Compound & Space group & System & Method & Remark & Distance between Ta and its nearest neighbor Te in the +3 charge state [Å] & Distance between Ta and its nearest neighbor Te in the +2 charge state [Å] & Distance between Ta and its nearest neighbor Sb in the 0 charge state [Å] \\
\hline
rhombohedral diantimony tritelluride & R$\bar{3}$m, no. 166 & interstitial Ta atom & DD-RSH-CAM & this charge state isn't settled & 2.66 & 2.73 & 2.71 \\